- substitutional nitrogen impurity (N_O) in low-density (5.53 g cm⁻³) amorphous InGaZnO4, site average: HSE06 hybrid DFT (remark: a learned potential made the glass; not checked against measurements, and a related check on crystals missed; a single hole may be bound too weakly) effective correlation energy U_eff -0.05 eV
- O vacancy near the interface of Hf0.5Zr0.5O2 on SiO2 on Si(001), 0.8 Å into the amorphous SiO2 from interface 3, the second interface of SiO2 with Hf0.5Zr0.5O2, at a site bonded to 1 Hf + 1 Si + 1 Zr: TASK (remark: one site in one model; the defect moves or rebonds away from this site; not converged with the cell's size; the same calculation in HSE06 missed its lab check) Hubbard U of the defect level, U_eff, with q = +1 as the middle charge state -1.18 eV
- N dopant at the O site of amorphous In-Ga-O with cation ratio In:Ga = 1:1, O site originally coordinated by two Ga at 1.98 and 2.04 Å and two In at 2.16 and 2.54 Å: HSE06 hybrid DFT (remark: a learned potential made the glass; not checked against measurements, and a related check on crystals missed; a single hole may be bound too weakly; one site in one model) effective correlation energy U_eff -0.70 eV
- interstitial oxygen in amorphous Ga2O3, at a site where it relaxes in charge state 0 to a peroxide ion, with O–Ga bonds of 1.92 and 2.08 Å on one O and 1.89 and 2.10 Å on the other: r2SCAN meta-GGA (remark: a learned potential made the glass; not checked against measurements, and a related check on crystals missed; a single hole may be bound too weakly; one site in one model; includes a lasting rearrangement of the glass) effective correlation energy U_eff -0.16 eV
- interstitial H near the interface of amorphous Al2O3 on amorphous InGa3Zn2O8, 5.7 Å into the amorphous Al2O3 from interface 2, bonded to 1 O at charge +1, bonded to 2 Al at charge -1: HSE06 hybrid DFT (remark: one site in one model; its depth differs with its charge; this method missed its lab check) Hubbard U of the defect level, U_eff, with q = 0 as the middle charge state -3.52 eV
- interstitial O in non-crystalline In-Ga oxide of metal ratio In:Ga = 1:5, O_a–O_b peroxo species when q = 0, r(O_a–Ga) = 1.88 Å, r(O_a–In) = 2.13 Å, r(O_b–Ga) = 1.96, 1.98 Å: HSE06 (relaxed in HSE06) (remark: a learned potential made the glass; not checked against measurements, and a related check on crystals missed; one site in one model) effective correlation energy U_eff -0.26 eV
- +2 charge state of the peroxide created when holes self-trap in amorphous 3:2:1 In-Ga-Zn oxide, in a few-Å radius around an O site at the VB edge, original nearest neighbors Zn 1.90 Å, In 2.08 Å, In 2.10 Å: HSE06 (relaxed in HSE06) (remark: a learned potential made the glass; not checked against measurements, and a related check on crystals missed; one site in one model) effective correlation energy U_eff -0.54 eV
- Ge dangling bond with three Ge back-bonds in the near-interface region of Ge(001) covered by GeO2, model 2, depth in Ge = 2.3 Å, relative to interface 1: HSE06 hybrid DFT (remark: one site in one model; this method failed its lab check on Si and SiC) Hubbard U of the defect level, U_eff, with q = 0 as the middle charge state 0.22 eV
- an O vacancy near the interface of SiO2 on GaN(1-100), 4.3 Å into the amorphous SiO2 from interface 2, at a site bonded to 2 Si: HSE06 hybrid DFT (remark: one site in one model; not converged with the cell's size; this method missed its lab check) Hubbard U of the defect level, U_eff, with q = +1 as the middle charge state -0.97 eV
- self-trapped holes (a peroxide at charge +2) in amorphous In-Ga-Zn oxide (In:Ga:Zn = 1:3:2), on atoms within a few Å of an O site at the top of the valence band, originally bonded to Ga at 1.82 Å, Zn at 1.91 Å, Zn at 2.07 Å: r2SCAN meta-GGA (remark: a learned potential made the glass; not checked against measurements, and a related check on crystals missed; a single hole may be bound too weakly; one site in one model; the holes would rather be in the valence band) effective correlation energy U_eff 0.08 eV
- one N atom replacing one O atom in amorphous In-Ga-Zn oxide (In:Ga:Zn atomic ratio 2:1:2), O site with Ga–O = 1.82 Å and In–O = 2.17, 2.27, 2.31 Å before defect formation: HSE06 hybrid DFT (remark: a learned potential made the glass; not checked against measurements, and a related check on crystals missed; a single hole may be bound too weakly; one site in one model) effective correlation energy U_eff -0.38 eV
- C vacancy (V_C) near the interface of SiO2 with the polar basal faces of 4H-SiC, 4H-SiC(000-1) C face against SiO2, interface 2, 3.1 Å into the 4H-SiC, 4 Si nearest neighbours: r2SCAN meta-GGA (remark: one site in one model; the carrier is trapped on other atoms nearby; the same calculation in HSE06 missed its lab check) Hubbard U of the defect level, U_eff, with q = +1 as the middle charge state 0.10 eV, Hubbard U of the defect level, U_eff, with q = 0 as the middle charge state 1.17 eV, Hubbard U of the defect level, U_eff, with q = -1 as the middle charge state 0.31 eV
- interstitial hydrogen near the interface between amorphous SiO2 and amorphous InGaZnO4 in model 2, on the a-SiO2 side, 4.0 Å from interface 2, bonds: 1 O at charge +1, 1 Si at charge -1: r2SCAN meta-GGA (remark: one site in one model; its depth differs with its charge; the same calculation in HSE06 missed its lab check) Hubbard U of the defect level, U_eff, with q = 0 as the middle charge state -2.97 eV
- interstitial H near Si3N4 on polar GaN faces, 5.4 Å into the GaN from interface 2, the N face, (000-1), of GaN against Si3N4, bonded to 1 Ga + 1 N at charge +1, bonded to 3 Ga at charge -1: HISS (remark: one site in one model; the H stays a proton, with its electrons on the stack's own atoms; the same calculation in HSE06 missed its lab check) Hubbard U of the defect level, U_eff, with q = 0 as the middle charge state -1.71 eV
- an O vacancy near the interface of orthorhombic Hf0.5Zr0.5O2(100) on amorphous SiO2, 0.6 Å into the amorphous SiO2 from interface 1, at a site bonded to 1 Hf + 1 Si: HSE06 hybrid DFT (remark: one site in one model; includes a wider rearrangement of the stack; not converged with the cell's size; this method missed its lab check) Hubbard U of the defect level, U_eff, with q = +1 as the middle charge state -2.83 eV
- an O vacancy near the interface of Al2O3 on Al0.25Ga0.75N(0001), 0.8 Å into the amorphous Al2O3 from interface 1, the Ga face, (0001), of Al0.25Ga0.75N against Al2O3, at a site bonded to 2 Al + 1 Ga: TASK (remark: one site in one model; a nearby site is lower; a lower state of another sort isn't counted; a lower structure may be missing; the same calculation in HSE06 missed its lab check) Hubbard U of the defect level, U_eff, with q = +1 as the middle charge state -0.13 eV